Calculated properties

When monoclinic Al4GaP5 [#8] is calculated with HSE03, the calculated VBM–CBM gap is 2.07 eV. When monoclinic HfSn2SiO8 [#5] is calculated with vdW-DF, the calculated VBM–CBM gap is 3.00 eV. When Al4As3P [P-43m] is calculated with HSE06@PBE, the calculated VBM–CBM gap is 2.04 eV. When a sheet of Hf3VSe8 [C2/m] (1 layer) is calculated with PBE+rVV10L (remark: doubtful), the calculated VBM–CBM gap is 0.00 eV. In experiments on bulk Cu3Al2 (δ), the band gap is 0 eV (metallic, no gap). We ran DFT-PBE on a (001)-oriented surface of monoclinic Cu3Al2 [#12] (12.7 Å thick layer) and found that its calculated VBM–CBM gap is 0.00 eV. When cubic CdNi2O4 [#227] is calculated with DFT-r2SCAN, the calculated VBM–CBM gap is 0.00 eV. We ran DFT-HSE06 on a slab cut parallel to the (10-10) plane of CaLi2 (thickness of about 11 Å, with substitution of the outermost Ca by Ba) and found that its calculated VBM–CBM gap is 0.00 eV. In experiments on bulk IrGe (B13, MnP type, Pnma), the band gap is 0 eV (a metal, no gap). When a (001)-oriented surface of orthorhombic IrGe [#62] (9.4 Å thick layer) is calculated with rev-vdW-DF2, the calculated VBM–CBM gap is 0.00 eV. When a free-standing 2D crystal of monoclinic NbSnS4 [#12] (1-layer-thick film) is calculated with optB88-vdW, the calculated VBM–CBM gap is 0.00 eV. We ran vdW-DF-cx on monoclinic Mg4ZnS5 [#12] and found that its calculated VBM–CBM gap is 1.99 eV. As measured, bulk GeO2 (rutile, P42/mnm) has a band gap of 4.68 eV. When a (001)-oriented surface of tetragonal germanium dioxide (7.3 Å thick layer) is calculated with HSE06@PBE, the calculated VBM–CBM gap is 2.01 eV. Measurements on bulk ZrSiO4 (body-centred tetragonal, I41/amd) find a band gap of 6.5 eV (approximate experimental value). When a (001)-oriented surface of reidite (zirconium silicate) (8.0 Å thick layer) is calculated with DFT (LDA), the calculated VBM–CBM gap is 3.93 eV. We ran DFT-PBE on hexagonal NbCo6Ge6 [#191] and found that its calculated VBM–CBM gap is 0.00 eV. When a free-standing 2D crystal of orthorhombic silver nitrite [#44] (1-layer-thick film) is calculated with LAK, the calculated VBM–CBM gap is 1.64 eV. We ran PBE0@PBE on orthorhombic CdSbS2Cl [#62] and found that its calculated VBM–CBM gap is 3.12 eV. We ran rev-vdW-DF2 on a free-standing 2D crystal of rhombohedral palladium(II) bromide [#166] (1-layer-thick film) and found that its calculated VBM–CBM gap is 0.00 eV.